{"formula": "MnRh4Ga3", "sg": "Pmmm", "xc": "r2SCAN meta-GGA", "4p orbital population per Ga atom (occupied states)": 2.1, "Ga 4p-band center vs. E_F (occupied states) [eV]": -4.45}
{"formula": "Ga8As7N", "sg": "F-43m", "xc": "r2SCAN meta-GGA", "4p orbital population per As atom (occupied states)": 3.6, "As 4p-band center vs. E_F (occupied states) [eV]": -3.02, "2p orbital population per N atom (occupied states)": 4.1, "N 2p-band center vs. E_F (occupied states) [eV]": -4.22}
{"formula": "CaY2S4", "sg": "Pnma", "xc": "r2SCAN meta-GGA", "4d orbital population per Y atom (occupied states)": 1.7, "3p orbital population per S atom (occupied states)": 4.9, "sulfur 3p band centre (filled states only, valence band top at zero) [eV]": -1.87}
{"formula": "HfPdPtAl", "sg": "F-43m", "xc": "r2SCAN meta-GGA", "5d orbital population per Hf atom (occupied states)": 2.9, "Hf 5d-band center vs. E_F (occupied states) [eV]": -3.57, "4d orbital population per Pd atom (occupied states)": 9.3, "Pd 4d-band center vs. E_F (occupied states) [eV]": -3.87, "5d orbital population per Pt atom (occupied states)": 8.9, "Pt 5d-band center vs. E_F (occupied states) [eV]": -4.28}
{"formula": "PbInNpCl6", "sg": "P-31c", "xc": "r2SCAN+U", "6s orbital population per Pb atom (occupied states)": 2.0, "lead 6s band centre (filled states only, valence band top at zero) [eV]": -7.27, "6p orbital population per Pb atom (occupied states)": 1.2, "5s orbital population per In atom (occupied states)": 2.0, "indium 5s band centre (filled states only, valence band top at zero) [eV]": -2.58, "5p orbital population per In atom (occupied states)": 0.6}
{"formula": "V5Mo5Cr2", "sg": "C2/m", "xc": "r2SCAN meta-GGA", "3d orbital population per V atom (occupied states)": 3.9, "V 3d-band center vs. E_F (occupied states) [eV]": -1.62, "4d orbital population per Mo atom (occupied states)": 5.3, "Mo 4d-band center vs. E_F (occupied states) [eV]": -2.51, "3d orbital population per Cr atom (occupied states)": 5.2, "Cr 3d-band center vs. E_F (occupied states) [eV]": -1.66}
{"formula": "FeVTe2", "sg": "Pmna", "xc": "r2SCAN+rVV10", "3d orbital population per Fe atom (occupied states)": 6.7, "Fe 3d-band center vs. E_F (occupied states) [eV]": -3.20, "3d orbital population per V atom (occupied states)": 3.9, "V 3d-band center vs. E_F (occupied states) [eV]": -1.84, "5s orbital population per Te atom (occupied states)": 1.8, "Te 5s-band center vs. E_F (occupied states) [eV]": -11.70}
{"formula": "BaAu3Si2", "sg": "C2/m", "xc": "r2SCAN meta-GGA", "5p orbital population per Ba atom (occupied states)": 6.0, "Ba 5p-band center vs. E_F (occupied states) [eV]": -14.13, "5d orbital population per Au atom (occupied states)": 9.6, "Au 5d-band center vs. E_F (occupied states) [eV]": -5.48, "3p orbital population per Si atom (occupied states)": 3.2, "Si 3p-band center vs. E_F (occupied states) [eV]": -4.00}
{"formula": "YRu2Zn2C", "sg": "P4/mmm", "xc": "r2SCAN meta-GGA", "2p orbital population per C atom (occupied states)": 3.2, "C 2p-band center vs. E_F (occupied states) [eV]": -4.67}
{"formula": "C9H12Cl2CuN4", "sg": "P-1", "xc": "r2SCAN+rVV10", "1s orbital population per H atom (occupied states)": 0.6, "hydrogen 1s band centre (filled states only, valence band top at zero) [eV]": -5.34, "3p orbital population per Cl atom (occupied states)": 5.6, "chlorine 3p band centre (filled states only, valence band top at zero) [eV]": -1.66}
{"formula": "AgZn2InTe4", "sg": "I-42m", "xc": "r2SCAN+rVV10", "4d orbital population per Ag atom (occupied states)": 9.9, "silver 4d band centre (filled states only, valence band top at zero) [eV]": -3.75, "3d orbital population per Zn atom (occupied states)": 10, "zinc 3d band centre (filled states only, valence band top at zero) [eV]": -7.09, "5s orbital population per In atom (occupied states)": 1.1, "indium 5s band centre (filled states only, valence band top at zero) [eV]": -6.31}
{"formula": "BaTm2Se4", "sg": "Pnma", "xc": "r2SCAN+rVV10", "5p orbital population per Ba atom (occupied states)": 6.0, "barium 5p band centre (filled states only, valence band top at zero) [eV]": -12.48, "5d orbital population per Tm atom (occupied states)": 1.8, "4p orbital population per Se atom (occupied states)": 4.9, "selenium 4p band centre (filled states only, valence band top at zero) [eV]": -1.92}
{"formula": "Zr2Ni3Al5", "sg": "Cmc21", "xc": "r2SCAN meta-GGA", "4d orbital population per Zr atom (occupied states)": 3.2, "Zr 4d-band center vs. E_F (occupied states) [eV]": -2.26, "3d orbital population per Ni atom (occupied states)": 8.9, "Ni 3d-band center vs. E_F (occupied states) [eV]": -2.28, "3p orbital population per Al atom (occupied states)": 2.3, "Al 3p-band center vs. E_F (occupied states) [eV]": -3.29}
{"formula": "Zr4GaC2Sb", "sg": "P-6m2", "xc": "r2SCAN meta-GGA", "4d orbital population per Zr atom (occupied states)": 2.9, "4s orbital population per Ga atom (occupied states)": 1.3, "Ga 4s-band center vs. E_F (occupied states) [eV]": -5.75, "4p orbital population per Ga atom (occupied states)": 2.2, "Ga 4p-band center vs. E_F (occupied states) [eV]": -1.81, "2p orbital population per C atom (occupied states)": 3.3}
{"formula": "BaBiO3", "sg": "C2/m", "xc": "r2SCAN meta-GGA", "5p orbital population per Ba atom (occupied states)": 5.9, "Ba 5p-band center vs. E_F (occupied states) [eV]": -11.67, "6s orbital population per Bi atom (occupied states)": 1.3, "Bi 6s-band center vs. E_F (occupied states) [eV]": -8.99, "6p orbital population per Bi atom (occupied states)": 1.3, "Bi 6p-band center vs. E_F (occupied states) [eV]": -4.44}
{"formula": "ScIn4I7", "sg": "C2/m", "xc": "r2SCAN+rVV10", "3d orbital population per Sc atom (occupied states)": 1.7, "5s orbital population per In atom (occupied states)": 1.9, "indium 5s band centre (filled states only, valence band top at zero) [eV]": -3.14, "5p orbital population per In atom (occupied states)": 1.0, "5p orbital population per I atom (occupied states)": 5.3, "iodine 5p band centre (filled states only, valence band top at zero) [eV]": -2.40}